Computed values

ThRh3Au2 [P-3m1] by DFT (r2SCAN) => magnetic moment 0.00 μB/atom
Li2BaSrSb2 [Pmc2_1] by DFT (r2SCAN) => magnetic moment 0.00 μB/atom
Zn3AsTe2 [P-3m1] by r2SCAN+rVV10 => magnetic moment 0.00 μB/atom
CsLa12Zn6Ge5AsO13 [P2/m] by DFT (r2SCAN) => magnetic moment 0.00 μB/atom
Zr2TcAl3 [P6_3/mmc] by DFT (r2SCAN) => magnetic moment 0.00 μB/atom
TbY3Al8 [R3m] by DFT (r2SCAN) (remark: 4f moments left out) => magnetic moment 0.00 μB/atom
Sr3MgAu5 [Pmmn] by DFT (r2SCAN) => magnetic moment 0.00 μB/atom
K2CoCr4O14·2H2O [P-1] by r2SCAN+U (remark: the magnetic order is undecided) => magnetic moment 0.11 μB/atom
Bi2AlRhO6 [R3] by hybrid DFT (HSE06) => magnetic moment 0.00 μB/atom
BiCu24As7S32 [P-42m] by HSEsol => magnetic moment 0.00 μB/atom
Ni29Al5P5 [P4mm] by DFT (r2SCAN) (remark: the magnetic order is undecided) => magnetic moment 0.08 μB/atom
Cu2BeSiTe4 [Pc] by DFT (r2SCAN) => magnetic moment 0.00 μB/atom
KSi3As3 [Pbam] by DFT (r2SCAN) => magnetic moment 0.00 μB/atom
Na2Se [P6_3/mmc] by HSE06+D3 => magnetic moment 0.00 μB/atom
KLi2Ti4Si8O24 [P-1] by DFT (r2SCAN) (remark: the magnetic order is undecided) => magnetic moment 0.08 μB/atom
KCa7GaSn6Te7O42 [P3] by r2SCAN+rVV10 => magnetic moment 0.00 μB/atom
Pd3Cu2Au4Sn [Pmmm] by r2SCAN+rVV10 => magnetic moment 0.00 μB/atom
KSr2Y2Ge2O8(AsO4) [I4_1/acd] by hybrid DFT (HSE06) => magnetic moment 0.00 μB/atom
InAl2As3 [Cmc2_1] by DFT (r2SCAN) => magnetic moment 0.00 μB/atom
LaPaSe2 [R-3m] by DFT (r2SCAN) (remark: the magnetic order is undecided) => magnetic moment 0.00 μB/atom
Ce7In3O2 [I4/mmm] by DFT (r2SCAN) (remark: the magnetic order is undecided) => magnetic moment 0.00 μB/atom
Sr2CaGa2S5F2 [I-4m2] by r2SCAN+rVV10 => magnetic moment 0.00 μB/atom
LiAgZn2Si2O6(OH)2 [P1] by r2SCAN+D4 => magnetic moment 0.00 μB/atom
Sc14ThN15 [I4/m] by DFT (r2SCAN) => magnetic moment 0.00 μB/atom